First-principles data

With TASK on r2SCAN geometries, we obtain for rutile GeO2 (P42/mnm) with Mo at 6.25% of the Ge positions and a dopant density of 2.2 × 10²¹ /cm³ (periodic array of neutral dopants, at the undoped r2SCAN lattice, no spin-orbit coupling) (remark: not checked against measurements) a calculated Ē(second-lowest majority-spin Mo d gap level) − E_VBM of 2.30 eV, a calculated bottom of the second-lowest majority-spin Mo d level in the gap (above the valence band edge) of 2.23 eV, a calculated top of the second-lowest majority-spin Mo d level in the gap (above the valence band edge) of 2.36 eV, a fractional occupation of the second-lowest majority-channel Mo d level in the gap of 100 % and a share on Mo of the second-lowest majority-spin Mo d level in the gap of 70 %.